According to GGA-PBEsol, the (010) face of ZrTiMo2C4 (zirconium titanium molybdenum carbide) [C2/m] (slab thickness = 4.6 Å) has a γ_surf of 3.19 J/m^2.
At the GGA-PBEsol level, the (100) face of Hf3Si2 (hafnium silicide) [P4/mbm] (slab thickness = 14.0 Å) shows a γ_surf of 2.59 J/m^2.
According to PET-MAD-S 1.6 (machine-learned potential), the (001) face of Zn2ZrF8 (zinc zirconium fluoride) [C2/m] (slab thickness = 8.5 Å) has a γ_surf of 0.18 J/m^2.
At the HSE06 level, the GeNiO3(11-20) surface [R-3] (slab thickness = 9.9 Å) shows a γ_surf of 1.50 J/m^2.
According to GGA-PBEsol, the (100) surface of MoFe4 [I4/m] (9.6 Å film) has a γ_surf of 3.08 J/m^2.
At the GGA-PBEsol level, the GeO4Ti(100) surface [C2/m] (slab thickness = 4.7 Å) shows a γ_surf of 1.29 J/m^2.
At the LAK level, the (110) face of Ti2Pt2GaSb (titanium platinum gallium antimonide) [I-42d] (slab thickness = 10.7 Å) (remark: doubtful: it includes the strain energy of another functional's geometry) shows a γ_surf of 1.63 J/m^2.
At the vdW-DF3-opt1 level, the (010) face of ZrO2 (zirconium oxide) [C2/m] (slab thickness = 11.8 Å) (remark: doubtful: it includes the strain energy of another functional's geometry) shows a γ_surf of 1.50 J/m^2. When ZrO2 (amorphous) is measured, the mean surface energy is 0.7 J/m² (surface enthalpy, derived from calorimetric data).
According to r²SCAN+SOC, the (100) face of Mg2Cd2HgTe5 (magnesium cadmium mercury telluride) [Imm2] (slab thickness = 9.2 Å) (remark: doubtful: it includes the strain energy of another functional's geometry) has a γ_surf of 0.28 J/m^2.
According to GGA-PBEsol, the BaBiFS2(100) surface [P4/nmm] (slab thickness = 8.4 Å) has a γ_surf of 0.38 J/m^2.
At the r²SCAN level, the intermetallic ZrTa2Ir2Ga2(10-11) surface [R-3m] (slab thickness = 11.1 Å) shows a γ_surf of 2.34 J/m^2.
At the MACE-MPA-0 (machine-learned potential) level, the intermetallic VMoRu(100) surface [P4/nmm] (slab thickness = 12.1 Å) shows a γ_surf of 2.82 J/m^2.
According to r²SCAN, the L12 Rh3Ta(111) surface (slab thickness = 8.9 Å) has a γ_surf of 2.62 J/m^2.
At the LDA level, the intermetallic TiRuFeAl(110) surface [F-43m] (slab thickness = 4.2 Å) (remark: doubtful: it includes the strain energy of another functional's geometry) shows a γ_surf of 2.78 J/m^2.
At the GGA-PBEsol level, the (100) surface of HfPtPdCu [I-4m2] (4.0 Å film) shows a γ_surf of 2.23 J/m^2.
According to PET-MAD-S 1.6 (machine-learned potential), the (001) face of SrCaInN (strontium calcium indium nitride) [Cmcm] (slab thickness = 9.9 Å) has a γ_surf of 0.66 J/m^2.
According to GAM, the (10-10) surface of Mg2PdGa3 [P63/mmc] (4.5 Å film) (remark: doubtful: it includes the strain energy of another functional's geometry) has a γ_surf of 0.79 J/m^2.
At the GGA-PBEsol level, the FO4Rb3(100) surface [I4/mmm] (slab thickness = 10.1 Å) shows a γ_surf of 0.29 J/m^2.
According to HISS, the intermetallic Nb5AlSn2(101) surface [I4/mcm] (slab thickness = 6.9 Å) (remark: doubtful: it includes the strain energy of another functional's geometry) has a γ_surf of 2.17 J/m^2.
At the GGA-PBEsol level, the intermetallic Sc2MoMn(110) surface [P4mm] (slab thickness = 6.4 Å) shows a γ_surf of 1.63 J/m^2.
At the GGA-PBEsol level, the intermetallic MgSc3Ir2(110) surface [P4/mmm] (slab thickness = 4.4 Å) shows a γ_surf of 1.38 J/m^2.
According to EAM (force field), the intermetallic Zr8Au(100) surface [I4/mmm] (slab thickness = 19.1 Å) has a γ_surf of 1.49 J/m^2.
At the optB88-vdW level, the (101) surface of Hf5AlPb2 [I4/mcm] (12.3 Å film) (remark: doubtful: it includes the strain energy of another functional's geometry) shows a γ_surf of 1.57 J/m^2.
At the HSE12 level, the intermetallic RhPd4Ni4(110) surface [I4/mmm] (slab thickness = 11.2 Å) (remark: doubtful: it includes the strain energy of another functional's geometry) shows a γ_surf of 0.69 J/m^2.